Computed values

Task: estimate the r2SCAN result for ZrAu [P4/nmm].
Answer: ρ 12.01 g/cm3, mean nearest-neighbour (NN) spacing 2.873 angstrom, lattice parameter a 3.542 angstrom, c lattice constant 6.351 angstrom and mean distance d_avg of the 14 nearest atoms from the Zr site 3.188 angstrom

Q: What does r2SCAN+D3(BJ) give for Se5TeTi3 [P31m]?
A: The ρ is 5.380 g/cm3, the mean nearest-neighbour (NN) spacing is 2.555 angstrom, the lattice parameter a is 6.177 angstrom, the c lattice constant is 6.221 angstrom, the average distance from Te to its 3 nearest neighbors is 2.760 angstrom and the average distance from Se to its 3 nearest neighbors is 2.546 angstrom.

Task: estimate the r2SCAN result for ordered K0.5Li0.5MgAs [P4mm].
Answer: ρ 2.695 g/cm3, mean nearest-neighbour (NN) spacing 2.833 angstrom, lattice parameter a 4.368 angstrom, c lattice constant 7.897 angstrom and mean distance d_avg of the 9 nearest atoms from the Li site 3.170 angstrom

Q: What does r2SCAN give for ordered Sb1.5P0.5As2Al [R3m]?
A: The ρ is 4.233 g/cm3, the mean nearest-neighbour (NN) spacing is 2.553 angstrom, the lattice parameter a is 3.944 angstrom, the c lattice constant is 65.51 angstrom and the mean distance d_avg of the 4 nearest atoms from the Sb site is 2.924 angstrom.